DFT results

## gallium arsenide, As vacancy defect, charge +3
r2SCAN results
remark: such values missed their lab check; one k-point can split like atoms by about 0.3 eV
initial-state As 3d binding-energy shift from the perfect crystal (mean over 12 atoms 4.1 Å from the defect's centre): 0.78 eV